GW (G0W0 from PBE) run on Ga2SeS in P-3m1, #164 finished: calculated energy gap = 2.19 eV
N12 run on Hf3Nb2C3N2 in I4/mmm, #139 finished: calculated energy gap = 0.00 eV